Computed values

At the DFT-r2SCAN level, Si on Hf's site next to Sn on Hf's site in monoclinic HfO2 (P21/c) (charge 0, atom: O with 1 Si at 1.67 Å, 1 Sn at 2.07 Å and 1 Hf at 2.11 Å, 1.7 Å from the defect) shows a ground-state Bader charge of O of -1.45 e and an O Bader charge variation ΔQ with respect to the perfect lattice of -0.16 e. At the r2SCAN on r2SCAN+rVV10 geometries level, a surface O atom (bonded to 3 Al, and to Zn of the adsorbate; 0.2 Å below the adsorbate-free surface's top heavy atom) beside intact adsorbed ZnEt2 on bare (0001) surface of α-Al<sub>2</sub>O<sub>3</sub> (surface concentration Γ = 0.73 nm⁻²) (remark: at best metastable, as a reacted form is lower) shows a Bader charge on O in the ground state of -1.59 e and a q<sub>Bader</sub>(O) with the core hole (hole charge included) of -0.94 e. According to r2SCAN on r2SCAN+rVV10 geometries, a surface O atom (bonded to Si, and to Si of the adsorbate; 0.1 Å above the adsorbate-free surface's top heavy atom) beside the adsorbed product of the step O-SiH(NMe2)2* + H → O-SiH(NMe2)* + HNMe2 (earlier: SiH(NMe2)3 binds at O-H and loses NMe2 as HNMe2) on α-cristobalite SiO<sub>2</sub>(101) surface with 4.9 single silanol groups per nm² (surface concentration Γ = 0.61 nm⁻²) (remark: the product may have lower forms) has a Bader charge on O in the ground state of -1.62 e and a q<sub>Bader</sub>(O) with the core hole (hole charge included) of -0.92 e. At the r2SCAN on r2SCAN+rVV10 geometries level, a surface O atom (bonded to 2 Ga, and to Zn of the adsorbate; 0.4 Å below the adsorbate-free surface's top heavy atom) beside intact adsorbed ZnEt2 on pristine am-InGaZnO<sub>4</sub> surface (surface concentration Γ = 0.86 nm⁻²) (remark: one small patch, and a learned potential made the glass; at best metastable, as a reacted form is lower) shows a Bader charge on O in the ground state of -1.24 e and a q<sub>Bader</sub>(O) with the core hole (hole charge included) of -0.76 e. According to DFT-r2SCAN, the Y-vacancy pair (Y<sub>Zr</sub>–V<sub>O</sub>) in HfZrO<sub>4</sub> (Pc) (polar orthorhombic phase, Hf and Zr in alternate (001) planes, charge +1, on the O site with 2 Zr at 2.04 to 2.16 Å and 1 Hf at 2.13 Å, atom: O with 2 Hf at 2.11 to 2.22 Å, 1 Zr at 2.19 Å and 1 Y at 2.27 Å, 2.3 Å from the defect) has a ground-state Bader charge of O of -1.35 e and an O Bader charge variation ΔQ with respect to the perfect lattice of -0.01 e. According to DFT-r2SCAN, the Sn-vacancy pair (Sn<sub>In</sub>–V<sub>In</sub>) in cubic In<sub>2</sub>O<sub>3</sub> (Q = -2 e, one In site with CN = 6, d(In–O) = 2.18 Å, the other with CN = 6, d(In–O) = 2.13–2.23 Å) has a Bader partial charge q on one oxygen atom lying 3.6 Å from the defect center of -1.30 e, an O Bader charge (mean of 2 atoms, 3.9 Å from defect centre) of -1.25 e, an In Bader charge (mean of 2 atoms, 4.4 Å from defect centre) of 1.93 e and a Bader partial charge q on one indium atom lying 5.0 Å from the defect center of 1.93 e. According to r2SCAN on r2SCAN+rVV10 geometries, a surface O atom (bonded to 2 Ga, and to Si of the adsorbate; 0.2 Å above the adsorbate-free surface's top heavy atom) beside the adsorbed product of the step SiMe3(NMe2) → SiMe3* + NMe2* on β-Ga<sub>2</sub>O<sub>3</sub> (010) surface without adsorbates (surface concentration Γ = 0.73 nm⁻²) (remark: the surface is metastable, as it has a lower form; the product may have lower forms) has a Bader charge on O in the ground state of -1.46 e and a q<sub>Bader</sub>(O) with the core hole (hole charge included) of -0.88 e. At the DFT-r2SCAN level, F on O's site next to In on Sn's site in rutile SnO2 (P42/mnm) (charge 0) shows a Bader partial charge q on one oxygen atom lying 2.1 Å from the defect center of -1.27 e, an O Bader charge (mean of 2 atoms, 2.3 Å from defect centre) of -1.27 e, a Bader partial charge q on one oxygen atom lying 2.6 Å from the defect center of -1.28 e, a Bader partial charge q on one tin atom lying 2.6 Å from the defect center of 2.58 e, a Bader partial charge q on one tin atom lying 3.0 Å from the defect center of 2.58 e and an O Bader charge (mean of 2 atoms, 3.1 Å from defect centre) of -1.28 e.